Simulation summary

We ran GGA-PBEsol on C2SiZr [P6_3mc] (under biaxial strain of +2% in the (0001) plane) (remark: doubtful) and found that its one-third of the trace of the high-frequency dielectric tensor is 13.90 and its directionally averaged long-wavelength refractive index is 3.728.
We ran GGA-PBE on Li2O6PbTe [R3] (remark: doubtful) and found that its one-third of the trace of the high-frequency dielectric tensor is 5.722 and its directionally averaged long-wavelength refractive index is 2.392.
We ran LDA on c-Si and found that its one-third of the trace of the high-frequency dielectric tensor is 13.41, its directionally averaged long-wavelength refractive index is 3.662 and its birefringence n_∥ − n_⊥ relative to the optic axis is 0.000. As measured, it has an electronic permittivity of 11.9 (diamond, 298 K) and a refractive index of 3.4 (rounded).
When calcium zinc oxide (CaZnO2) [P3m1] (-4.5% biaxial strain parallel to (11-20), zero out-of-plane strain) is calculated with r²SCAN, the one-third of the trace of the high-frequency dielectric tensor is 3.807 and the directionally averaged long-wavelength refractive index is 1.951.
When gallium aluminum arsenide (GaAl3As4) [Amm2] (uniaxially strained by -1.5% along [100]) is calculated with GGA-PBEsol (remark: doubtful: the k-mesh, or the interpolation on it, may be too coarse), the one-third of the trace of the high-frequency dielectric tensor is 10.43.
When titanium oxide (TiO2) [P3_221] is calculated with LDA, the one-third of the trace of the high-frequency dielectric tensor is 3.694, the directionally averaged long-wavelength refractive index is 1.922 and the birefringence n_∥ − n_⊥ relative to the optic axis is 0.038. In the lab, TiO2 (phase not stated) shows a refractive index of 2.7. In the lab, TiO2 (rutile, P42/mnm) shows an electronic permittivity of 7 and a size of the birefringence of 0.28 (single crystal, synthetic).
When CaTiO3 [I4/mcm] (on the lattice of SrTiO3) is calculated with GGA-PBEsol, the one-third of the trace of the high-frequency dielectric tensor is 6.454, the directionally averaged long-wavelength refractive index is 2.540 and the birefringence n_∥ − n_⊥ relative to the optic axis is 0.033. Experiment gives unstrained CaTiO3 (Pnma) an electronic permittivity of 6 (300 K). Experiment gives unstrained CaTiO3 (perovskite, Pnma) a refractive index of 2.34 (mean index). Experiment gives unstrained CaTiO3 (perovskite, orthorhombic, Pnma) a size of the birefringence of 0.002 (single crystal, at 589 nm).
When Cd2SSe [P3m1] is calculated with GGA-PBE (remark: doubtful), the one-third of the trace of the high-frequency dielectric tensor is 7.095.
We ran GGA-PBEsol on lutetium nickel phosphide (LuNiP) [F-43m] (remark: doubtful) and found that its one-third of the trace of the high-frequency dielectric tensor is 17.26 and its directionally averaged long-wavelength refractive index is 4.155.
When yttrium scandium indium nitride (YScInN3) [P3m1] (uniaxially strained by -3% along [0001]) is calculated with LDA, the one-third of the trace of the high-frequency dielectric tensor is 9.385, the directionally averaged long-wavelength refractive index is 3.063 and the birefringence n_∥ − n_⊥ relative to the optic axis is -0.119.
We ran GGA-PBEsol on Ga6P5As [P3m1] (remark: doubtful) and found that its one-third of the trace of the high-frequency dielectric tensor is 10.76 and its directionally averaged long-wavelength refractive index is 3.280.
When copper aluminum gallium sulfide (Cu2AlGaS4) [I-4] is calculated with GGA-PBE (remark: doubtful), the one-third of the trace of the high-frequency dielectric tensor is 7.603 and the directionally averaged long-wavelength refractive index is 2.757.
We ran GGA-PBEsol on Al2As3Ga2P [P-4m2] (remark: doubtful) and found that its one-third of the trace of the high-frequency dielectric tensor is 11.12 and its directionally averaged long-wavelength refractive index is 3.335.
We ran r²SCAN on paraelectric CsH2O4P (uniaxially strained by -4.5% along [001]) and found that its one-third of the trace of the high-frequency dielectric tensor is 2.360 and its directionally averaged long-wavelength refractive index is 1.536. As measured, unstrained CsH2O4P (P21/m) has a refractive index of 1.524 (at 589 nm, greatest principal value, optical microscopy).
We ran GGA-PBEsol on Ag2AsBiK4 [Amm2] (under biaxial strain of +3% in the (001) plane) (remark: doubtful) and found that its one-third of the trace of the high-frequency dielectric tensor is 7.707 and its directionally averaged long-wavelength refractive index is 2.776.
When MgCdTe2 [P3m1] is calculated with PBEsol+D3(BJ) (remark: doubtful), the one-third of the trace of the high-frequency dielectric tensor is 6.978 and the directionally averaged long-wavelength refractive index is 2.642.
When BKLi2N2 [I4/mmm] is calculated with GGA-PBEsol, the one-third of the trace of the high-frequency dielectric tensor is 3.620.
We ran GGA-PBE on Ca3AsSb [Pmm2] (-1% biaxial strain in the (001) plane) (remark: doubtful) and found that its one-third of the trace of the high-frequency dielectric tensor is 6.707 and its directionally averaged long-wavelength refractive index is 2.590.
When Ga2PAs [P3m1] is calculated with GGA-PBE (remark: doubtful), the one-third of the trace of the high-frequency dielectric tensor is 12.19 and the directionally averaged long-wavelength refractive index is 3.491.
When indium gallium scandium nitride (InGa2ScN4) [P3m1] (uniaxially strained by +0.5% along [0001]) is calculated with GGA-PBEsol (remark: doubtful), the one-third of the trace of the high-frequency dielectric tensor is 6.790.
When thallium aluminum oxide (TlAlO2) [Fd-3m] is calculated with LDA, the one-third of the trace of the high-frequency dielectric tensor is 5.411.
We ran GGA-PBE on zinc-blende MgSe [F-43m] and found that its one-third of the trace of the high-frequency dielectric tensor is 4.646, its directionally averaged long-wavelength refractive index is 2.155 and its birefringence n_∥ − n_⊥ relative to the optic axis is 0.000. Measurements on MgSe (phase not stated) find a refractive index of 2.42 (at 589 nm). Measurements on MgSe (rock salt, Fm-3m) find an electronic permittivity of 5.9.
When rock-salt AgCl [Fm-3m] is calculated with GGA-PBEsol, the one-third of the trace of the high-frequency dielectric tensor is 5.529, the directionally averaged long-wavelength refractive index is 2.351 and the birefringence n_∥ − n_⊥ relative to the optic axis is 0.000. Measurements on it find an electronic permittivity of 4 (table mostly at 300 K) and a refractive index of 2.
When SeTeZn2 [P-4m2] (under biaxial strain of -0.5% in the (100) plane) is calculated with GGA-PBE (remark: doubtful), the one-third of the trace of the high-frequency dielectric tensor is 8.359.